Relaxed structures from a DFT study of a Ga vacancy near the interface of Si3N4 on the polar faces of Al0.25Ga0.75N

They can include metastable forms and reference structures, such as a clean host or a free molecule. Learned potentials proposed many of the starting structures, and made any amorphous part.

A periodic cell (Al40Ga109H42N292Si100, charge +4, net moment 1 μB), relaxed in HSE06:
583
Lattice="11.0371 11.4701 0 -11.9201 11.4701 0 -0.3003 -0.2072 23.7841" pbc="T T T"
H -4.209 10.344 0.029
N 9.801 12.635 0.266
Al 0.591 1.632 0.539
N 0.036 6.644 0.522
N -1.731 12.678 0.472
N -0.406 18.088 0.528
N -2.304 4.423 0.653
N -2.753 15.873 0.676
N 5.649 16.506 0.748
N -1.363 21.112 0.739
N 0.71 3.542 0.794
N 2.127 8.914 0.828
N -0.919 9.698 0.815
N -7.22 11.099 0.832
N 4.316 11.085 0.756
N -4.944 13.451 0.819
N 6.578 13.462 0.815
N 3.4 14.181 0.819
N 0.309 14.99 0.827
N -5.845 16.491 0.771
N 1.712 20.334 0.78
N -3.176 7.381 0.909
N -6.232 8.047 0.916
N 5.246 8.051 0.892
N -8.137 14.145 0.901
N -3.623 18.83 0.899
N 3.096 5.818 0.975
N -4.023 10.434 1.017
N 7.496 10.434 0.97
N 1.2 11.894 0.951
N 2.671 17.259 0.963
Ga 8.334 13.989 1.147
Al 9.29 10.969 1.201
N -10.315 11.828 1.172
Ga -3.174 13.963 1.23
Ga 1.783 7.078 1.348
Ga -1.346 7.881 1.307
Al -2.234 10.984 1.308
Al -0.037 13.15 1.343
Ga 1.35 18.49 1.338
Ga -1.787 19.293 1.301
Al 0.382 21.549 1.336
Ga 2.546 4.116 1.413
Ga -0.542 4.902 1.36
Ga -3.654 5.584 1.42
Al 4.772 6.283 1.433
Al 0.838 10.202 1.409
Ga -5.395 11.748 1.43
Ga 6.106 11.745 1.377
Ga 2.928 12.367 1.417
Ga -6.228 14.669 1.4
Ga 5.248 14.672 1.361
Ga 2.139 15.547 1.441
Ga -0.97 16.327 1.382
Ga -4.087 17.033 1.43
Al 4.329 17.736 1.442
Ga -4.488 8.639 1.537
Ga 6.996 8.638 1.496
Ga -7.576 9.314 1.494
Ga 3.906 9.343 1.475
Ga -8.6 12.344 1.568
N -2.604 2.526 3.191
N -2.262 10.948 3.229
N 9.277 10.936 3.159
N -3.132 13.982 3.249
N 0.374 21.211 3.195
N -0.506 4.878 3.287
N -3.632 5.545 3.35
N -1.383 7.864 3.273
N 0.863 10.083 3.318
N 6.109 11.676 3.34
N -0.08 13.225 3.263
N 5.237 14.798 3.332
N -0.95 16.306 3.299
N -1.822 19.292 3.272
N 2.605 4.087 3.381
N -6.635 6.327 3.366
N 4.853 6.344 3.358
N 1.739 7.132 3.357
N -4.525 8.62 3.448
N 6.965 8.61 3.414
N -7.572 9.323 3.431
N 3.912 9.328 3.403
N -5.44 11.687 3.386
N 3.067 12.423 3.367
N -6.254 14.794 3.361
N 2.146 15.507 3.391
N -4.084 17.01 3.354
N 1.306 18.546 3.354
N -8.579 12.423 3.638
Ga -2.267 4.306 3.947
Al 3.086 5.906 3.898
Ga -0.93 9.675 3.925
Ga 7.422 10.402 3.939
Ga 1.255 11.924 3.905
Ga -1.813 12.717 3.939
Ga -4.902 13.482 3.941
Ga 6.533 13.488 3.889
Ga -2.705 15.748 3.945
Al 2.625 17.265 3.9
Ga -1.395 21.084 3.904
Ga -0.036 6.701 3.988
Ga -3.142 7.351 3.971
Al -6.235 8.061 4.017
Al 5.23 8.097 3.997
Al 2.151 8.881 3.988
Ga -4.02 10.439 3.97
Ga 4.352 11.148 4.019
Ga 9.381 12.604 3.993
Ga 3.472 14.217 3.975
Ga 0.373 14.981 3.957
Al -5.806 16.546 3.972
Al 5.664 16.525 3.963
Ga -0.466 18.055 3.974
Ga -3.59 18.796 3.956
Al 1.762 20.241 4.002
Ga 0.904 3.92 4.084
Ga -7.101 11.084 4.121
Ga -7.962 14.356 4.061
N -9.828 12.48 4.243
N -9.923 12.307 5.487
N -1.33 1.217 5.843
N -5.345 5.037 5.845
N 3.02 5.857 5.827
N 2.59 17.293 5.83
N 0.802 3.598 5.923
N -2.199 4.303 5.885
N -0.014 6.573 5.927
N -3.123 7.36 5.904
N -6.265 8.12 5.893
N 5.217 8.141 5.874
N -9.274 8.831 5.896
N 2.186 8.86 5.886
N -0.923 9.656 5.872
N -4.025 10.451 5.917
N 7.466 10.461 5.887
N 1.275 11.933 5.878
N -1.803 12.698 5.89
N -4.909 13.43 5.908
N 6.591 13.428 5.861
N 3.484 14.212 5.914
N 0.355 15.011 5.911
N -2.651 15.773 5.894
N -5.785 16.534 5.851
N -0.452 18.028 5.928
N -3.573 18.837 5.891
N -1.357 21.126 5.852
N -7.04 11.099 6.034
N 4.401 11.132 5.965
N -7.962 14.281 5.961
Ga 0.392 1.802 6.489
Ga -2.712 2.528 6.518
Ga -3.595 5.568 6.499
Ga -6.679 6.304 6.519
Ga 4.804 6.341 6.519
Al 1.743 7.116 6.492
Ga -1.355 7.894 6.542
Ga -4.477 8.643 6.514
Ga 6.991 8.646 6.504
Al 3.915 9.374 6.517
Ga 0.851 10.155 6.547
Al 6.129 11.685 6.517
Ga -3.123 13.97 6.522
Ga 5.247 14.726 6.526
Ga 2.151 15.499 6.519
Al -0.917 16.257 6.522
Ga -4.019 17.03 6.501
Al 1.313 18.492 6.495
Ga -1.816 19.293 6.53
Ga 2.633 4.102 6.581
Al -0.507 4.852 6.552
Al -7.533 9.339 6.568
Ga -2.238 10.92 6.55
Ga 9.229 10.894 6.563
Al -5.297 11.68 6.565
Ga 3.032 12.431 6.558
Ga -8.252 12.479 6.603
Ga -0.034 13.204 6.557
Ga -6.169 14.767 6.565
Ga 0.346 21.284 6.651
N 0.463 1.684 8.422
N -2.688 2.497 8.434
N -0.467 4.789 8.42
N -3.63 5.55 8.425
N 1.745 7.095 8.374
N -4.514 8.625 8.45
N 6.966 8.631 8.436
N -7.534 9.319 8.433
N 3.942 9.329 8.401
N 6.123 11.687 8.413
N -0.909 16.261 8.411
N -4.073 17.028 8.428
N 1.304 18.562 8.373
N 2.635 4.014 8.498
N -6.631 6.308 8.47
N 4.845 6.318 8.468
N -1.355 7.91 8.473
N -10.607 10.181 8.496
N 0.863 10.19 8.513
N -2.249 10.913 8.495
N 9.237 10.913 8.482
N -5.357 11.688 8.453
N -8.468 12.47 8.503
N 3.003 12.468 8.513
N -0.006 13.169 8.521
N -3.143 13.972 8.456
N 5.217 14.747 8.475
N -6.261 14.758 8.501
N 2.191 15.472 8.473
N -1.791 19.387 8.459
Ga -2.264 4.314 9.039
Ga -0.018 6.614 9.04
Ga -3.145 7.358 9.026
Al -6.225 8.074 9.048
Al 5.238 8.095 9.033
Ga -2.7 15.779 9.036
Ga -0.463 18.062 9.034
Ga -3.593 18.83 9.023
Ga -1.363 1.234 9.095
Ga 0.865 3.52 9.132
Al -5.352 5.025 9.056
Ga 3.042 5.836 9.113
Ga -9.276 8.824 9.148
Ga 2.172 8.864 9.113
Ga -4.023 10.403 9.109
Ga 7.435 10.41 9.092
Ga -7.126 11.119 9.094
Ga 4.328 11.133 9.06
Al -10.172 11.924 9.146
Ga -1.81 12.703 9.118
Ga -4.909 13.471 9.118
Ga 6.558 13.464 9.093
Al -7.99 14.24 9.127
Al 3.478 14.222 9.102
Ga 0.421 14.98 9.135
Al -5.792 16.512 9.068
Ga 2.604 17.268 9.1
Ga -0.899 9.697 9.204
Al 1.295 11.922 9.167
Ga -1.365 21.156 9.225
N -2.269 4.31 10.947
N -5.336 4.995 10.942
N -3.124 7.378 10.926
N -6.255 8.079 10.924
N 5.224 8.082 10.913
N -0.447 18.109 10.947
N -3.564 18.852 10.921
N -1.386 1.294 11.025
N 2.976 5.839 11.044
N -0.005 6.637 10.952
N 7.447 10.41 11.04
N -7.201 11.044 11.014
N 4.282 11.044 10.993
N -10.226 11.913 11.044
N -8.001 14.229 11.008
N 3.48 14.233 10.996
N -2.711 15.781 10.951
N -5.78 16.469 10.951
N 2.536 17.309 11.036
N 0.832 3.483 11.108
N -9.288 8.801 11.084
N 2.191 8.804 11.073
N -4.037 10.409 11.062
N 1.261 11.919 11.083
N -1.839 12.762 11.055
N 6.616 13.447 11.051
N -4.869 13.45 11.075
N 0.393 14.964 11.122
N -0.909 9.752 11.212
N -1.35 21.222 11.206
Ga -0.499 4.862 11.533
Ga -0.938 16.328 11.536
Al 0.371 1.697 11.643
Al -2.676 2.577 11.572
Ga -3.608 5.619 11.589
Ga -6.682 6.263 11.568
Ga 4.796 6.269 11.571
Ga -1.371 7.9 11.614
Ga -4.483 8.591 11.579
Ga 6.992 8.593 11.57
Al -7.534 9.259 11.624
Al 3.938 9.263 11.606
Ga -5.44 11.639 11.617
Ga 6.034 11.636 11.593
Al -0.072 13.174 11.649
Al -3.116 14.047 11.587
Ga 5.242 14.695 11.638
Ga -4.045 17.087 11.588
Ga -1.812 19.36 11.615
Al 1.679 7.073 11.686
Ga -8.442 12.43 11.713
Ga 3.047 12.433 11.702
Ga -6.235 14.698 11.653
Al 1.237 18.53 11.688
Ga 2.618 4.054 11.792
Ga -2.335 11.027 11.775
Ga 9.137 11.031 11.768
Ga 2.176 15.52 11.787
Ga -10.522 10.114 11.876
Ga 0.956 10.117 11.873
H 0.265 1.471 13.214
H -0.191 12.973 13.225
H -8.296 12.564 13.286
H 3.275 12.588 13.281
N -2.523 2.941 13.372
N 6.974 8.269 13.448
N -5.827 11.507 13.444
N 5.658 11.49 13.419
N -2.973 14.414 13.387
N -0.675 5.193 13.452
N -3.396 5.764 13.496
N -6.462 6.098 13.459
N 5.011 6.094 13.462
N 1.389 7.155 13.55
N -1.491 7.809 13.501
N -4.501 8.272 13.459
N -1.12 16.666 13.454
N -3.839 17.234 13.493
N 0.946 18.627 13.55
N -1.932 19.281 13.497
N -7.421 8.685 13.559
N 4.055 8.684 13.551
N 2.949 4.271 13.665
N -6.347 14.606 13.748
N 5.135 14.607 13.73
N 2.509 15.752 13.658
N -9.9 9.835 13.802
N 1.573 9.833 13.81
N -2.9 11.474 13.814
N 8.584 11.47 13.791
H -0.014 4.53 13.883
Si -2.321 4.561 13.928
H 4.263 9.615 13.945
Si -2.764 16.033 13.934
H -0.458 16.002 13.885
Si -3.087 7.407 14.016
Si 5.482 7.608 14.043
H -7.216 9.615 13.958
H -5.378 14.867 13.964
H 6.102 14.864 13.955
Si -3.53 18.875 14.007
Si -0.217 6.838 14.118
Si -5.99 7.608 14.051
Si -0.66 18.305 14.12
Si -7.373 16.119 14.231
Si 4.108 16.12 14.221
H 0.455 2.643 14.31
Si 2.379 8.347 14.316
H 9.324 10.981 14.349
H 0.009 14.119 14.312
Si 1.94 19.814 14.316
H -2.16 10.985 14.372
Si -4.52 11.195 14.505
Si 6.959 11.189 14.484
Si -6.289 12.833 14.489
Si 5.171 12.82 14.452
Si -3.072 13.199 14.576
Si 8.401 13.196 14.559
N 0.553 3.386 15.008
N 0.112 14.863 15.01
Si 2.171 3.903 15.132
Si -10.577 10.605 15.101
Si 0.894 10.608 15.104
N 6.827 12.855 15.143
Si 1.731 15.379 15.125
N -4.646 12.863 15.174
N -10.389 12.275 15.38
N 1.084 12.279 15.376
N -0.809 10.657 15.525
N -1.246 22.12 15.503
N -2.276 4.308 15.593
N -2.717 15.785 15.599
N -3.026 7.858 15.719
N -8.557 14.217 15.724
N 2.929 14.22 15.704
N -3.469 19.316 15.709
N -1.377 1.834 15.753
N 5.676 7.649 15.751
N -5.798 7.661 15.761
N -4.897 10.187 15.804
N 6.584 10.176 15.781
N 4.217 11.948 15.761
N -7.26 11.958 15.786
N -1.816 13.311 15.772
N -0.398 6.786 15.867
N -0.84 18.25 15.867
Si -0.863 3.454 16.023
N 2.799 8.045 16.006
N -8.678 8.052 16.006
Si -1.303 14.931 16.029
N -7.231 16.305 15.964
N 4.255 16.314 15.951
Si -0.097 0.804 16.113
Si -0.536 12.281 16.136
Si 2.581 12.658 16.137
H -2.45 5.097 16.199
Si -8.9 12.656 16.157
H -2.888 16.571 16.21
N 1.934 5.252 16.258
Si -4.454 8.595 16.302
Si 7.022 8.583 16.281
N 1.497 16.728 16.253
Si -1.683 7.585 16.746
Si 4.363 7.93 16.747
N -10.208 10.019 16.738
N 1.275 10.024 16.74
Si -2.131 19.039 16.742
Si -7.116 7.938 16.751
Si -6.221 10.871 16.789
Si 5.258 10.868 16.764
Si 4.085 14.823 16.844
H 5.963 13.531 16.925
Si -7.401 14.818 16.863
Si 0.478 5.752 17.004
H -5.52 13.535 16.968
Si 0.04 17.218 17.007
Si 3.422 5.396 17.065
Si -0.374 10.199 17.143
Si 2.989 16.872 17.055
Si -0.825 21.658 17.123
Si -8.983 9.166 17.445
Si 2.502 9.17 17.436
N -7.252 9.584 17.386
N 4.233 9.579 17.373
N -0.419 4.213 17.469
N -0.862 15.685 17.474
N -6.251 13.838 17.615
N 5.241 13.839 17.581
H -4.692 6.069 17.699
H -5.14 17.513 17.712
N -0.16 0.308 17.832
N -1.19 8.917 17.785
N -9.349 12.829 17.806
N 2.143 12.833 17.782
N -1.636 20.377 17.77
N -2.094 6.435 17.941
N -0.595 11.782 17.86
N -2.541 17.893 17.941
N 4.039 6.703 17.957
N -4.42 8.777 18.021
N 7.056 8.755 17.995
N 6.381 11.593 18.02
N 3.596 18.183 17.956
N 3.475 4.009 18.083
N -5.106 11.595 18.056
N 3.045 15.485 18.062
H -9.935 12.1 18.183
H 1.575 12.1 18.177
N 0.584 6.749 18.441
H 8.281 13.635 18.431
N 0.143 18.217 18.44
H -3.176 13.611 18.485
Si -3.569 6.014 18.648
Si -4.134 10.367 18.747
Si 7.335 10.351 18.707
Si -4.01 17.461 18.656
Si -9.259 14.198 18.817
Si 2.217 14.209 18.787
N -1.872 2.215 18.928
Si -1.45 3.902 18.888
Si -1.876 15.361 18.907
Si -6.039 12.747 19.035
Si 5.448 12.753 19.001
N -2.289 13.68 18.975
N -3.146 4.448 19.198
Si -0.932 6.523 19.224
N -9.391 8.853 19.188
N 2.096 8.857 19.176
Si 9.869 12.151 19.201
N -3.59 15.898 19.214
Si -1.372 17.981 19.221
N 8.945 10.664 19.309
Si -1.572 12.157 19.266
N -2.522 10.676 19.356
Si -1.386 9.307 19.478
Si -1.841 20.765 19.462
Si -5.009 8.136 19.577
Si 6.471 8.117 19.554
Si 4.247 6.282 19.675
Si 3.805 17.758 19.672
Si 1.586 7.286 19.771
N -6.973 11.407 19.846
N 4.523 11.41 19.808
N 0.844 14.506 19.819
Si 1.14 18.739 19.782
N 1.308 3.033 19.895
N -0.566 4.98 19.926
N -1.01 16.452 19.938
N -8.14 13.76 20.021
N 3.353 13.774 19.978
N 4.96 16.387 20.033
N 2.534 5.87 20.12
N -4.004 6.876 20.106
N -6.614 7.936 20.137
N 4.868 7.92 20.124
N 6.604 9.746 20.147
N -6.534 16.371 20.077
N 2.1 17.338 20.128
N -4.448 18.334 20.106
N -1.601 7.786 20.168
N -4.873 9.764 20.191
N 5.939 13.961 20.229
N -2.045 19.246 20.158
Si -4.406 4.072 20.276
N -5.553 13.95 20.262
Si -4.842 15.524 20.303
Si 1.115 4.69 20.435
N -0.044 9.896 20.435
Si -9.801 10.056 20.425
Si 1.699 10.073 20.413
N -9.83 11.789 20.386
N 1.681 11.796 20.352
N -0.506 21.361 20.427
Si 0.669 16.132 20.458
Si 4.755 9.736 20.636
Si 3.313 12.211 20.641
Si -7.053 14.826 20.642
Si 4.432 14.844 20.607
Si -6.726 9.741 20.671
Si -8.195 12.193 20.672
N -0.565 0.943 20.923
Si 1.05 1.58 20.894
Si 0.672 13.076 20.895
H -0.876 22.171 20.93
H -0.401 10.708 20.951
N -0.947 12.412 20.994
Si -2.811 7.4 21.31
H 0.142 8.256 21.338
Si -3.25 18.862 21.308
H -0.329 19.69 21.339
N 0.682 7.391 21.394
N 0.232 18.841 21.399
N -8.379 9.89 21.543
N 3.118 9.889 21.513
Si 7.223 10.099 21.731
Si -4.242 10.1 21.781
N 7.841 11.788 21.897
N -4.166 4.355 22.021
N -3.568 11.752 22.025
H 7.006 12.373 21.987
N -4.601 15.796 22.048
Si -1.766 1.28 22.218
N 0.781 4.867 22.159
N -1.947 6.058 22.209
N -3.304 8.752 22.193
N 8.195 8.777 22.163
N 5.51 10.139 22.244
N 0.319 16.301 22.177
N -2.4 17.511 22.218
N -1.44 3.077 22.31
N -5.984 10.157 22.29
H -4.377 12.323 22.287
N 3.617 12.415 22.322
N -7.456 15.09 22.315
N 4.047 15.122 22.265
H 5.406 6.136 22.415
H -6.064 6.167 22.396
N -7.936 12.39 22.37
Si -2.123 12.73 22.359
N 1.213 13.768 22.389
N -1.83 14.509 22.381
N 1.438 2.157 22.525
Si -0.182 6.277 22.467
Si -0.629 17.706 22.473
Si -2.564 4.452 22.65
Si -2.978 15.879 22.682
Si 0.258 3.435 22.823
Si -7.474 10.814 22.833
Si 4.035 10.829 22.782
Si -6.18 16.221 22.794
Si 5.288 16.245 22.769
Si 2.965 13.884 22.878
Si -0.084 14.82 22.884
Si -8.498 13.855 22.957
H 1.525 20.079 23.548
H -1.774 20.84 23.505
H 1.895 8.705 23.592
H -1.265 9.483 23.577
H -3.536 7.352 23.684
H -6.504 7.894 23.68
H 4.966 7.9 23.656
H -3.97 18.765 23.672
H 6.997 10.114 23.77
